First-principles data

monoclinic HfO2 (space group P2_1/c, no. 14), pair made of zirconium incorporated on the hafnium sublattice and an interstitial hydrogen atom, charge +1, C1 symmetry, local vibrational mode: the highest of 2, mainly a stretch of O-H
functional: DFT (r2SCAN)
remark: the neighbours' giving way would lower it by roughly 2%
anharmonic fundamental wavenumber (along this mode alone): 3293 cm-1
anharmonic first-overtone wavenumber: 6381 cm-1
anharmonic fundamental wavenumber (with D in place of H): 2434 cm-1
anharmonic H/D wavenumber ratio: 1.353
anharmonic change of the wavenumber (from the harmonic one): -5.6 %